Computed values

GGA-PBEsol run on PbSi3 (C2/m, No. 12) finished: heat of formation = 0.30 eV per atom
LDA run on Sn2Cd3SSe4 (R3m) (remark: doubtful: it includes the strain energy of another functional's geometry) finished: heat of formation = -0.48 eV per atom
optB88-vdW run on Ag2B2Te3Se (C2, No. 5) (remark: doubtful: it includes the strain energy of another functional's geometry) finished: heat of formation = 0.15 eV per atom
PBEsol+D3(BJ) run on Ag3InGa2O6 (C2/m, No. 12) (remark: doubtful: it includes the strain energy of another functional's geometry) finished: heat of formation = -1.25 eV per atom
WC run on Cs2S2O5 (P1, No. 1) (remark: doubtful: it includes the strain energy of another functional's geometry) finished: heat of formation = -1.61 eV per atom; vs experiment: Cs2S2O5 (phase not stated): formation enthalpy -1521 kJ/mol (298 K)
PET-OMAD-S (machine-learned potential) run on MgZn3Se2Te2 (Cm, No. 8) finished: heat of formation = -0.65 eV per atom
LDA run on ordered GaP0.4As0.6 (I-4m2, No. 119) finished: heat of formation = -0.34 eV per atom
GGA-PBEsol run on Hf5Se (C2/m) finished: heat of formation = -0.22 eV per atom
r²SCAN run on Ag2As (P4/nmm, No. 129) finished: heat of formation = 0.13 eV per atom
r²SCAN run on Pb4HgTeSe4 (I4/m, No. 87) finished: heat of formation = -0.51 eV per atom
r²SCAN run on Rb2K2Sr3CaAs4 (Fmm2, No. 42) finished: heat of formation = -0.99 eV per atom
r2SCAN+rVV10 run on Cu2CoIrS4 (Pm) finished: heat of formation = -0.43 eV per atom